r²SCAN+rVV10 run on P42/nmc tetragonal HfO2:(Y,H), Y on 3.12% of cation sites, H on 1.56% of anion sites, fully relaxed, single Hf31YO63H SQS (remark: this method missed its lab check) finished: total energy relative to the ferroelectric orthorhombic phase (Pca21) = 75.2 meV per formula unit
PBEsol on HSE06 geometries run on ZrSiO4 in I41/amd, F on O's site next to P on Si's site, charge -1, spin 1/2, about C1 symmetry, nucleus: Zr with 1 F at 2.10 Å and 7 O at 2.17 to 2.33 Å, 3.47 Å from the atom with the most spin (remark: hardly checked against measurements for such a metal; this charge is never the stable one; the orbital term is left out, and may be large; the isotropic part lacks core polarization) finished: ⁹¹Zr dipolar hyperfine term T (A∥ = a_iso + 2T) = -9.36 MHz
harmonic transition-state theory on r²SCAN+rVV10//rev-vdW-DF2 run on reaction Mo((CH3)3CN)2(N(CH3)2)2* → Mo((CH3)3CN)(N(CH3)2)2* + (CH3)3CN* on Si-terminated tetragonal MoSi2(112) precovered with 19.4 Mo per nm², slab area 1.65 × 10⁻¹⁴ cm² per cell (remark: the same calculation in rev-vdW-DF2 missed its lab check on clean surfaces' barriers; only an estimate, as no saddle converged; may be too fast, as any rise to the separated fragments isn't counted) finished: log10 of the reactive uptake coefficient per gas-surface collision at T = 300 °C = 0.0
HSE06 on r²SCAN geometries run on amorphous multicomponent oxide with In, Ga and Zn cations in a mole ratio of 3:2:1, H atom (neighbours Ga at 1.59 Å (which has 5 O); nearest O at 2.65 and 2.70 Å) at interstitial H (charge -1; as H on metal; nearest metals Ga at 1.6 Å, Ga at 2.9 Å, In at 3.0 Å, Zn at 3.5 Å and Ga at 3.5 Å) (remark: such values missed their lab check, which had only other elements; a learned potential made the glass; usually not the lowest form at this charge) finished: C_Q (e²qQ/h) of ²H = 0.068 MHz, electric-field-gradient (EFG) asymmetry η = 0.04